Calculated properties

a-HfO2 with a surface OH coverage of 6.7 per nm², reaction O-[C6H15Si]* + Hf(NMe2)4 → O-Hf(NMe2)3* + [C6H15Si]NMe2 (Hf(NMe2)4 = tetrakis(dimethylamido)hafnium) at a full inhibitor layer of butyl(dimethylamino)dimethylsilane (bound by SiMe2(nBu)(NMe2) + H* → SiC6H15* + C2H7N; 2.5 per nm²), less one molecule per cell,, 1.19 nm² surface unit cell, gas-phase pressure of 10 Pa / transition-state theory on rev-vdW-DF2//r²SCAN+rVV10 (remark: not checked against measurements; from a constrained structure, not a true saddle; one patch of a glass that a learned potential made; other bonds change too; with estimated vibrations) / log10 of the site-normalized net reaction rate in s⁻¹ at 150 °C, with competing channels neglected -24.6 / log10 of the site-normalized net reaction rate in s⁻¹ at 250 °C, with competing channels neglected -21.2 / log10 of the site-normalized net reaction rate in s⁻¹ at 350 °C, with competing channels neglected -18.9
hydroxyl-covered hexagonal La2O3(0001) (OH coverage 10.0 nm⁻²), reaction [C4H9S]* + HfCl4 → Cl* + [C4H9S]HfCl3 at a full inhibitor layer of butanethiol (bound by BuSH + OH* → C4H9S* + H2O; 5.8 per nm²), less one molecule per cell,, 1.20 nm² surface unit cell, gas-phase pressure of 10 Pa / transition-state theory on ωB97M-V//r²SCAN+rVV10 (remark: not checked against measurements; from a constrained structure, not a true saddle; other bonds change too; the slab has a lower form; the surface has many forms, and lower ones may exist; the true top may be higher; with estimated vibrations) / log10 of the site-normalized net reaction rate in s⁻¹ at 150 °C, with competing channels neglected -5.0 / log10 of the site-normalized net reaction rate in s⁻¹ at 250 °C, with competing channels neglected -4.6 / log10 of the site-normalized net reaction rate in s⁻¹ at 350 °C, with competing channels neglected -4.2